Simulation summary

Calculations on MoO3Y (No. 62) with Boltzmann equation in r2SCAN+U yield a share of the lattice thermal conductivity that is tunnelling between modes at 300 K by the Boltzmann equation in r2SCAN+U of 29.49 % and a mean width of the phonons, as a share of their frequency, at 300 K by the Boltzmann equation in r2SCAN+U of 6.48 %.
With HSE06+D3, we obtain for cadmium indium selenide (No. 164) a volume of 26.6 Å³ per atom.
With rev-vdW-DF2, we obtain for PtSbTe (No. 156) a density of 9.96 g/cm³, an energy above competing phases of 52 meV/atom and a states at Fermi level of 0.48 per eV per atom.
Calculations on silicon ditelluride (101) (No. 122) with r2SCAN+rVV10 yield an ionization potential of 5.44 eV.